DFT results

Task: estimate the DFT (r2SCAN) result for hexagonal Sn<sub>2</sub>MnZr<sub>3</sub>Hf<sub>3</sub> (space group P-62m).
Answer: ΔE<sub>f</sub> -0.30 eV/atom

Q: What does DFT (r2SCAN) give for triclinic Eu<sub>3</sub>K<sub>9</sub>Si<sub>12</sub>O<sub>32</sub>F<sub>2</sub> (space group P-1)?
A: The average Bader charge of K is 0.88 e, the average Bader charge of Eu is 2.20 e, the average Bader charge of Si is 3.33 e, the average Bader charge of O is -1.65 e and the average Bader charge of F is -0.88 e.